First-principles data

formula, symmetry, case, theory, heat of solution of Cl on C's site [eV], heat of solution of Cl on C's site at saturation [eV], change of volume by one atom of Cl on C's site [Å³]
Ti3VC4, Cmmm, dilute Cl solute, r2SCAN meta-GGA, 0.43, 2.48, 11.6
Nb4AlC2, Cmcm, dilute Cl solute, r2SCAN meta-GGA, 1.34, 3.51, 9.8
HfTa2C2, No. 71, dilute Cl impurity, r2SCAN meta-GGA, 2.15, 4.95, 7.4